DFT results

C8H8HoNO9 [P-1, No. 2] was studied in r2SCAN+rVV10, where its nitrogen 2p occupation number per atom equals 3.7, its N 2p-band center vs. VBM (occupied states) equals -6.45 eV, its hydrogen 1s occupation number per atom equals 0.5, its H 1s-band center vs. VBM (occupied states) equals -6.55 eV, its holmium 5d occupation number per atom equals 1.2 and its Ho 5d-band center vs. VBM (occupied states) equals -4.54 eV.
Within DFT (r2SCAN), Ga4PtY [P-1, No. 2] is found to have a gallium 4p occupation number per atom of 2.1 and an occupied Ga 4p band centre relative to E_F of -3.74 eV.
Within DFT (r2SCAN), GeIrO5Sr [C2/c, No. 15] is found to have an oxygen 2p occupation number per atom of 5.0 and an occupied O 2p band centre relative to E_F of -4.44 eV.
Within DFT (r2SCAN), Mo3Ta4V [Pmmm, No. 47] is found to have a tantalum 5d occupation number per atom of 3.9, an occupied Ta 5d band centre relative to E_F of -2.07 eV, a vanadium 3d occupation number per atom of 3.8, an occupied V 3d band centre relative to E_F of -1.56 eV, a molybdenum 4d occupation number per atom of 5.4 and an occupied Mo 4d band centre relative to E_F of -2.02 eV.
Within r2SCAN+rVV10, Ce3Rb3Se8Zr [R-3m, No. 166] is found to have a rubidium 4p occupation number per atom of 6.0, a Rb 4p-band center vs. VBM (occupied states) of -11.69 eV, a cerium 5d occupation number per atom of 1.7, a cerium 4f occupation number per atom of 1.2, a Ce 4f-band center vs. VBM (occupied states) of -0.26 eV and a zirconium 4d occupation number per atom of 2.5.
Ca6N5Ru [Cmcm, No. 63] was studied in DFT (r2SCAN), where its ruthenium 4d occupation number per atom equals 6.6, its Ru 4d-band center vs. VBM (occupied states) equals -3.54 eV, its nitrogen 2p occupation number per atom equals 4.6 and its N 2p-band center vs. VBM (occupied states) equals -2.77 eV.
BaBi2CaHg [Cmc2_1, No. 36] was studied in r2SCAN+rVV10, where its barium 5p occupation number per atom equals 6.0, its occupied Ba 5p band centre relative to E_F equals -14.26 eV, its mercury 5d occupation number per atom equals 9.9, its occupied Hg 5d band centre relative to E_F equals -7.65 eV, its bismuth 6s occupation number per atom equals 1.9 and its occupied Bi 6s band centre relative to E_F equals -10.93 eV.
Pt4SiSr4 [P4_2/n, No. 86] was studied in DFT (r2SCAN), where its platinum 5d occupation number per atom equals 9.3, its occupied Pt 5d band centre relative to E_F equals -3.11 eV, its silicon 3p occupation number per atom equals 3.0 and its occupied Si 3p band centre relative to E_F equals -4.01 eV.
Au3Sb2Zn [I4/mmm, No. 139] was studied in DFT (r2SCAN), where its antimony 5p occupation number per atom equals 3.5 and its occupied Sb 5p band centre relative to E_F equals -3.54 eV.
Na3O6PdSr2 [C2/m, No. 12] was studied in DFT (r2SCAN), where its palladium 4d occupation number per atom equals 7.8, its occupied Pd 4d band centre relative to E_F equals -3.88 eV, its oxygen 2p occupation number per atom equals 5.1 and its occupied O 2p band centre relative to E_F equals -1.57 eV.
Within DFT (r2SCAN), LaPt4Y [F-43m, No. 216] is found to have a lanthanum 5d occupation number per atom of 2.3, an occupied La 5d band centre relative to E_F of -3.28 eV, a lanthanum 4f occupation number per atom of 0.2, an occupied La 4f band centre relative to E_F of -2.49 eV, an yttrium 4d occupation number per atom of 1.9 and an occupied Y 4d band centre relative to E_F of -3.18 eV.
Al2Cs2O10Si3 [Fdd2, No. 43] was studied in DFT (r2SCAN), where its cesium 5p occupation number per atom equals 5.9, its Cs 5p-band center vs. VBM (occupied states) equals -6.10 eV, its aluminum 3p occupation number per atom equals 0.7, its Al 3p-band center vs. VBM (occupied states) equals -3.41 eV, its silicon 3p occupation number per atom equals 0.9 and its Si 3p-band center vs. VBM (occupied states) equals -4.06 eV.
InLi2NpO6 [R3, No. 146] was studied in DFT (r2SCAN), where its indium 5s occupation number per atom equals 0.6, its In 5s-band center vs. VBM (occupied states) equals -5.27 eV, its indium 5p occupation number per atom equals 0.7, its In 5p-band center vs. VBM (occupied states) equals -3.44 eV, its neptunium 6d occupation number per atom equals 1.7 and its Np 6d-band center vs. VBM (occupied states) equals -3.40 eV.
Within DFT (r2SCAN), GeMn3Si2Ti3 [P-62m, No. 189] is found to have a titanium 3d occupation number per atom of 3.0, an occupied Ti 3d band centre relative to E_F of -1.79 eV, a manganese 3d occupation number per atom of 5.7, an occupied Mn 3d band centre relative to E_F of -2.73 eV, a germanium 4s occupation number per atom of 1.4 and an occupied Ge 4s band centre relative to E_F of -9.72 eV.
Ru3Si2Th [P6/mmm, No. 191] was studied in DFT (r2SCAN), where its silicon 3p occupation number per atom equals 2.6 and its occupied Si 3p band centre relative to E_F equals -3.96 eV.
Au2Ge7Ni4 [C2/m, No. 12] was studied in DFT (r2SCAN), where its germanium 4p occupation number per atom equals 2.8 and its occupied Ge 4p band centre relative to E_F equals -4.23 eV.
Cu4Ge2La [Cmmm, No. 65] was studied in DFT (r2SCAN), where its germanium 4s occupation number per atom equals 1.4, its occupied Ge 4s band centre relative to E_F equals -9.05 eV, its germanium 4p occupation number per atom equals 3.2 and its occupied Ge 4p band centre relative to E_F equals -3.35 eV.
Within DFT (r2SCAN), Sc2SnP [R-3m] is found to have a phosphorus 3p occupation number per atom of 4.0 and an occupied P 3p band centre relative to E_F of -3.30 eV.
AsBaFGa [P4/nmm, No. 129] was studied in DFT (r2SCAN), where its arsenic 4s occupation number per atom equals 1.6, its occupied As 4s band centre relative to E_F equals -11.33 eV, its arsenic 4p occupation number per atom equals 3.8, its occupied As 4p band centre relative to E_F equals -3.66 eV, its fluorine 2p occupation number per atom equals 5.7 and its occupied F 2p band centre relative to E_F equals -6.78 eV.
Within DFT (r2SCAN), CuFeRh6 [P4/mmm, No. 123] is found to have an iron 3d occupation number per atom of 6.4, an occupied Fe 3d band centre relative to E_F of -3.54 eV, a rhodium 4d occupation number per atom of 8.3, an occupied Rh 4d band centre relative to E_F of -2.80 eV, a copper 3d occupation number per atom of 9.7 and an occupied Cu 3d band centre relative to E_F of -2.72 eV.
Sr2ScIr4Ge3 [P-4m2] was studied in DFT (r2SCAN), where its scandium 3d occupation number per atom equals 1.8, its occupied Sc 3d band centre relative to E_F equals -2.70 eV, its iridium 5d occupation number per atom equals 8.3, its occupied Ir 5d band centre relative to E_F equals -2.81 eV, its germanium 4s occupation number per atom equals 1.5 and its occupied Ge 4s band centre relative to E_F equals -9.45 eV.
Within r2SCAN+rVV10, C4H16Fe3N4Se4 [C2/c, No. 15] is found to have a carbon 2p occupation number per atom of 2.8, a C 2p-band center vs. VBM (occupied states) of -6.96 eV, a selenium 4p occupation number per atom of 4.8 and a Se 4p-band center vs. VBM (occupied states) of -2.82 eV.
Within DFT (r2SCAN), Cd2Cs2O4Sr [C2/m, No. 12] is found to have a cesium 5p occupation number per atom of 5.9, a Cs 5p-band center vs. VBM (occupied states) of -7.82 eV, a cadmium 4d occupation number per atom of 9.9, a Cd 4d-band center vs. VBM (occupied states) of -6.89 eV, an oxygen 2p occupation number per atom of 5.3 and an O 2p-band center vs. VBM (occupied states) of -1.16 eV.
Within r2SCAN+rVV10, La2Rb3Se6Y [C2/m, No. 12] is found to have a selenium 4p occupation number per atom of 4.9 and a Se 4p-band center vs. VBM (occupied states) of -1.16 eV.
Within DFT (r2SCAN), CaYGa [Pnma] is found to have an yttrium 4d occupation number per atom of 2.1, an occupied Y 4d band centre relative to E_F of -1.66 eV, a gallium 4s occupation number per atom of 1.3, an occupied Ga 4s band centre relative to E_F of -6.16 eV, a gallium 4p occupation number per atom of 3.1 and an occupied Ga 4p band centre relative to E_F of -1.52 eV.
Within DFT (r2SCAN), Co8MgSc3 [R3m, No. 160] is found to have a scandium 3d occupation number per atom of 2.0, an occupied Sc 3d band centre relative to E_F of -2.26 eV, a cobalt 3d occupation number per atom of 7.8 and an occupied Co 3d band centre relative to E_F of -2.62 eV.
Ge2SnY5 [I4/mcm, No. 140] was studied in DFT (r2SCAN), where its yttrium 4d occupation number per atom equals 2.0, its occupied Y 4d band centre relative to E_F equals -1.88 eV, its tin 5s occupation number per atom equals 1.4, its occupied Sn 5s band centre relative to E_F equals -7.58 eV, its tin 5p occupation number per atom equals 3.3 and its occupied Sn 5p band centre relative to E_F equals -2.18 eV.
Within DFT (r2SCAN), Ge2IrMg4Rh [P-6m2, No. 187] is found to have a rhodium 4d occupation number per atom of 8.7, an occupied Rh 4d band centre relative to E_F of -2.61 eV, an iridium 5d occupation number per atom of 8.4, an occupied Ir 5d band centre relative to E_F of -2.85 eV, a germanium 4s occupation number per atom of 1.6 and an occupied Ge 4s band centre relative to E_F of -9.16 eV.
AgI4MnNa [I-4, No. 82] was studied in r2SCAN+U+rVV10, where its silver 4d occupation number per atom equals 9.9, its Ag 4d-band center vs. VBM (occupied states) equals -2.57 eV, its manganese 3d occupation number per atom equals 5.3, its Mn 3d-band center vs. VBM (occupied states) equals -3.80 eV, its iodine 5p occupation number per atom equals 5.6 and its I 5p-band center vs. VBM (occupied states) equals -1.76 eV.
Y2ScHf3N6 [C2/m] was studied in DFT (r2SCAN), where its nitrogen 2p occupation number per atom equals 4.2 and its occupied N 2p band centre relative to E_F equals -4.84 eV.
CrFeCoGe [Imm2] was studied in DFT (r2SCAN), where its chromium 3d occupation number per atom equals 5.1, its occupied Cr 3d band centre relative to E_F equals -2.24 eV, its iron 3d occupation number per atom equals 7.0, its occupied Fe 3d band centre relative to E_F equals -2.19 eV, its cobalt 3d occupation number per atom equals 7.9 and its occupied Co 3d band centre relative to E_F equals -2.45 eV.
Within DFT (r2SCAN), BaLa2O4 [Pnma, No. 62] is found to have an oxygen 2p occupation number per atom of 4.9 and an O 2p-band center vs. VBM (occupied states) of -1.12 eV.